- TaVN [P3m1]: LDA density of states within about 0.2 eV of the Fermi level 0.451 states/eV per atom, mean Fermi velocity 4.810 10⁵ m/s